{"compound": "ordered KTlSe₀.₅S₁.₅", "space_group": "Fmm2, orthorhombic", "method": "HSE06", "calculated bandgap energy [eV]": 2.20}
{"compound": "Zn4SiGeO8", "space_group": "F-43m", "method": "r²SCAN", "calculated bandgap energy [eV]": 2.69}
{"compound": "KBrF", "space_group": "I4/mmm, tetragonal", "method": "optB88-vdW", "calculated bandgap energy [eV]": 1.59}
{"compound": "ZnAl₄Sb₄S", "space_group": "R3m, rhombohedral", "method": "HSE06", "calculated bandgap energy [eV]": 1.09}
{"compound": "ScIn3GaN5", "space_group": "R3m", "method": "AM05", "calculated bandgap energy [eV]": 0.52}
{"compound": "Mg₃Hf₂", "space_group": "R-3m, rhombohedral", "method": "HSE06", "calculated bandgap energy [eV]": 0.00}
{"compound": "ordered MoSSe₀.₅Te₀.₅", "space_group": "P3m1, trigonal", "method": "TM", "calculated bandgap energy [eV]": 0.00}
{"compound": "CdInPd₃Si", "space_group": "R3m, rhombohedral", "method": "revTPSS", "calculated bandgap energy [eV]": 0.00}
{"compound": "ZrPd₂Cu", "space_group": "I4/mmm, tetragonal", "method": "HSE06", "calculated bandgap energy [eV]": 0.00}
{"compound": "Y₂LaSi₆", "space_group": "P6/mmm, hexagonal", "method": "HSE06", "calculated bandgap energy [eV]": 0.00}
{"compound": "Ti₃NbCN₃", "space_group": "R3m, rhombohedral", "method": "HSEsol", "calculated bandgap energy [eV]": 0.00}
{"compound": "BeCd₃O₄", "space_group": "I-42m, tetragonal", "system": "constrained to the BeZn₃O₄ lattice", "method": "MS-PBEl", "calculated bandgap energy [eV]": 0.63}
{"compound": "CaCd₃O₄", "space_group": "Pm-3m, cubic", "method": "optB86b-vdW", "calculated bandgap energy [eV]": 0.00}
{"compound": "ScZn₂SbSO₅", "space_group": "P1, triclinic", "method": "HSE06", "calculated bandgap energy [eV]": 3.00}
{"compound": "Be4IrIn", "space_group": "F-43m", "method": "HSE06", "calculated bandgap energy [eV]": 0.44}
{"compound": "TaW₅", "space_group": "P-1, triclinic", "method": "rVV10", "calculated bandgap energy [eV]": 0.00}